## MFM capacitor at V = 0 (film: Pca21 Hf0.5Zr0.5O2 (111), both electrodes: Ru (0001)), 6 cation planes thick, ordered alloy, hcp Ru strained to fit the film, single domain, polarization counted from cubic fluorite, with Ga in place of all the outermost cations and 1/2 O removed for each outermost cation at its top interface
PBEsol with a finer k-mesh on r2SCAN+rVV10 geometries results
remark: not checked against measurements; an interface reacted
energy difference between polarization states (up minus down): -0.63 J m⁻²

## hydroxylated (001) surface of anatase TiO2 with 4.7 terminal OH groups per nm², Cl atom (bonded to Si, and to Ti of the surface; one of 2 alike) of intact adsorbed SiHCl3, surface coverage 0.78 nm⁻²
r2SCAN+rVV10 results
remark: the real surface's full reconstruction is left out
bond length d(Cl-Si): 2.29 Å
length of the Cl-Ti bond to the substrate: 2.51 Å
vertical distance above the highest heavy atom of the adsorbate-free surface: 0.8 Å

## gas-phase dissociative ionization e⁻ + ZnCl(NMe2) → ZnCl + NMe2⁺ (rearranged) + 2 e⁻
r2SCAN-D4//ωB97X-D3(BJ) results
remark: not checked against measurements
thermochemical threshold Eth(0 K): 8.60 eV

## C at the coincidence interface of Ir(111) with N-terminated WC-type TaN(0001), one solute atom per 1.02 nm², matched at 16:13 surface cells, rotated by 13.9°, TaN strained by 2.7% and 2.7%
GGA-PBEsol results
remark: the same calculation in r2SCAN missed its lab check; an idealized interface, with no sites tried inside the TaN; the fracture surfaces are metastable
Rice-Wang ΔW_sep per solute, solute retained on the cleaved Ir surface (< 0 embrittling): -1.16 eV

## substrate-free ZrO2 film 6 cation layers thick, cut parallel to the (001) plane of the monoclinic P21/c crystal, 2×1, no adsorbates, 1 Nb_Zr + 1 N_O / 54 Å², dopants in the outermost cation layer
r2SCAN+rVV10 results
remark: not checked against measurements; the k-mesh can miss a band edge
ionisation potential of the dopant-side surface: 7.55 eV
energy from the valence band maximum to the vacuum level at the far face: 7.84 eV
electron affinity of the surface near the dopants: 3.67 eV
electron affinity Eea of the film face away from the dopants: 3.96 eV
calculated energy band gap (counting any surface states): 3.88 eV

## the reaction SiH2I2* → SiHI2* + H* on Ni/Si-terminated NiSi(111) precovered with 5.2 I per nm², 1.16 nm² cell
rev-vdW-DF2 results
remark: not checked against measurements; it may split as it lands; the layer rearranges into a higher form than its reference, and a lower one may exist; an adsorbed state may be short-lived
reaction energy with each species adsorbed separately: 0.05 eV

## α-quartz GeO2 [P3121], Be diffusing interstitially, path: the lowest for long-range travel along one line, charge +2
GGA-PBEsol results
remark: not checked against measurements
lowest eigenvalue of the saddle-point elastic dipole tensor relative to the orientation-averaged ground state (positive for lattice expansion): -0.7 eV
second-largest eigenvalue of the migration dipole tensor P_sad − ⟨Pgs⟩, ground state averaged over its orientations, positive sign for dilation: 0.0 eV
maximum eigenvalue of the elastic dipole difference P_saddle − ⟨Pgs⟩, with ⟨ ⟩ the average over orientations (positive = expansive): 1.3 eV

## cubic C [Fd-3m], complex formed by a substitutional Ge atom and a substitutional Mg atom, -1 charge state, S = 1/2, symmetry close to Cs
r2SCAN on HSE06 geometries results
total spin population on the C atoms: 0.97 electrons
total spin population on the Ge atoms: 0.01 electrons
total spin population on the Mg atoms: 0.02 electrons